- Y₆CoBr₁₀ in P1̄: HSE06 E_f -1.80 eV per atom